{"compound": "NiSi(010) (clean surface, Pnma indexing, b = shortest axis)", "system": "surface Ni atom (bonded to 4 Si, and to N of the adsorbate; 0.4 Å above the adsorbate-free surface's top heavy atom) beside intact adsorbed HfCp(NMe2)3, coverage 0.44 × 10¹⁴ cm⁻²", "method": "r2SCAN+rVV10", "remark": "the thin slab distorts; the surface is metastable, as it has a lower form", "shortest Ni–Si bond length [Å]": 2.34, "maximum bond distance r_max(Ni–Si) [Å]": 2.39, "Ni(surface)-N(adsorbate) bond distance [Å]": 2.08}